Within r²SCAN+rVV10, the band of the bend of CH bonded to two C (mixed with the bend of CH bonded to two C and Ru; bend of CH bonded to Al and two C; the 2nd highest in wavenumber of 6 such; one mode per cell) at the reacting site after the step RuCp2 → Ru(C5H5)* + C5H5* on bare aluminum (111) substrate (cell area 1.1 nm²) (remark: not checked against measurements; the product may have lower forms) is found to have an infrared intensity (per cell, field normal to the surface) of 0.0 km/mol.